DFT results

* RuRhGa2 (space group P4/mmm): HSE06 (remark: doubtful: it includes the strain energy of another functional's geometry) energy of formation -0.8 eV per atom
* Cd4SbAsI2 (space group I-4): optB88-vdW (remark: doubtful: it includes the strain energy of another functional's geometry) energy of formation -0.4 eV per atom
* BAl2PAs2 (space group I-4m2): GGA-PBEsol energy of formation -0.2 eV per atom
* ZrTiAg (space group P4/nmm): r2SCAN+SOC energy of formation -0.1 eV per atom
* ordered NaMg0.5Zn0.5BN2 (space group C222): r²SCAN energy of formation -0.6 eV per atom
* Ni2PdO4 (space group Cmmm): HSE06 (remark: not the ground state) energy of formation -1.0 eV per atom
* V5Al (space group Cmmm): HSE06 (remark: doubtful: it includes the strain energy of another functional's geometry) energy of formation -0.2 eV per atom
* Nb2W3Cr4 (space group P-3m1): AM05 (remark: doubtful: it includes the strain energy of another functional's geometry) energy of formation 0.1 eV per atom
* In5P4Sb (space group I-4m2): vdW-DF3-opt2 energy of formation -0.1 eV per atom
* Y2Rh2Cu (space group Immm): GGA-PBEsol energy of formation -0.6 eV per atom
* CaInAlSe4 (space group I-4): GGA-PBEsol energy of formation -1.0 eV per atom
* zinc germanium dinitride (space group R-3m): LDA (remark: doubtful: it includes the strain energy of another functional's geometry) energy of formation -0.1 eV per atom